Calculated properties

r2SCAN+rVV10 gives La/Na co-substituted Sr3Ti2O7 (Ruddlesden-Popper phase, 2 La and 2 Na replacing Sr in 2 f.u.) (lowest arrangement found, stress-free, space group Cc) (remark: not checked against measurements) a normalized projection of the VBM onto O atoms of 0.96 and a Ti-projected weight of the conduction band edge of 0.95.

r2SCAN+rVV10 gives Zr-substituted rutile TiO2 (1 Zr_Ti per 8-f.u. cell) ((110) epilayer, biaxial strain +2%, SG Cm) (remark: not checked against measurements; for one orientation of the dopants; its symmetry isn't settled) a normalized projection of the VBM onto O atoms of 0.99 and a Ti-projected weight of the conduction band edge of 0.95.

r2SCAN+rVV10 gives perovskite SrHfO3 ((001) film at +2% biaxial strain, space group Pnma) (remark: not checked against measurements) a normalized projection of the VBM onto O atoms of 0.94, a Hf-projected weight of the conduction band edge of 0.82, a Sr-projected weight of the conduction band edge of 0.13 and an O-projected weight of the conduction band edge of 0.06.

r2SCAN+rVV10 gives perovskite BaTiO3 with 1 Y for Ti and 1 Ta for Ti in 8 formula units (lowest arrangement found, stress-free, space group Cm) (remark: not checked against measurements) a normalized projection of the VBM onto O atoms of 0.99, a Ti-projected weight of the conduction band edge of 0.77, a Ta-projected weight of the conduction band edge of 0.14 and an O-projected weight of the conduction band edge of 0.08.

r2SCAN+rVV10 gives Ruddlesden-Popper Sr2TiO4 ((001) film at +3% biaxial strain, space group Fmm2) (remark: not checked against measurements; functionals give different space groups) a normalized projection of the VBM onto O atoms of 0.98, a Ti-projected weight of the conduction band edge of 0.91 and an O-projected weight of the conduction band edge of 0.05.

r2SCAN+rVV10 gives r-TiO2 (rutile phase) (coherent (111) epilayer on MoO2 substrate, SG C2/c) (remark: not checked against measurements) a normalized projection of the VBM onto O atoms of 0.96, a Ti-projected weight of the conduction band edge of 0.95 and an O-projected weight of the conduction band edge of 0.05.

r2SCAN+rVV10 gives anatase TiO2 co-doped with 2 La substituting for Ti and 2 interstitial H per 8 formula units (space group P-1, lowest-energy configuration sampled, fully relaxed at zero pressure) (remark: not checked against measurements; the anatase cell is partly reconstructed) a normalized projection of the VBM onto O atoms of 0.94 and a Ti-projected weight of the conduction band edge of 0.97.

r2SCAN+rVV10 predicts that Be-doped rock-salt MgO (1 Be replacing Mg in 16 formula units) (pseudomorphic (111) layer on TiN, Cm symmetry) (remark: not checked against measurements) has a normalized projection of the VBM onto O atoms of 0.98, an O-projected weight of the conduction band edge of 0.50, a Mg-projected weight of the conduction band edge of 0.44 and a Be-projected weight of the conduction band edge of 0.06.

r2SCAN+rVV10 gives a rutile TiO2 supercell (8 formula units) with 2 Sb substituting for Ti and 2 N for O (most stable arrangement identified, unstressed, Imm2 (No. 44)) (remark: not checked against measurements) a normalized projection of the VBM onto O atoms of 0.47, a normalized projection of the VBM onto N atoms of 0.42, a normalized projection of the VBM onto Ti atoms of 0.09, a Ti-projected weight of the conduction band edge of 0.78, an O-projected weight of the conduction band edge of 0.10 and a Sb-projected weight of the conduction band edge of 0.10.

r2SCAN+rVV10 gives a TiO2/SiO2 superlattice (rutile phase, (100) stacking) (7/1 cation-plane stacking, zero stress, P2/m symmetry) (remark: not checked against measurements) a normalized projection of the VBM onto O atoms of 0.99, a Ti-projected weight of the conduction band edge of 0.94 and an O-projected weight of the conduction band edge of 0.05.

r2SCAN+rVV10 predicts that perovskite-structured BaTiO3 with 1 vacancy on the Ba sublattice and 1 on the O sublattice per 8 f.u. (lowest-energy configuration found, relaxed to zero stress, space group Cm) (remark: not checked against measurements) has a normalized projection of the VBM onto O atoms of 0.99, a Ti-projected weight of the conduction band edge of 0.91 and an O-projected weight of the conduction band edge of 0.07.

r2SCAN+rVV10 gives Ca-substituted perovskite BaZrO3 (4 Ca on Ba sites per 8 formula units) (one quasi-random cell, stress-free, space group Pm) (remark: not checked against measurements) a normalized projection of the VBM onto O atoms of 0.95, a Zr-projected weight of the conduction band edge of 0.84, an O-projected weight of the conduction band edge of 0.06 and a Ca-projected weight of the conduction band edge of 0.05.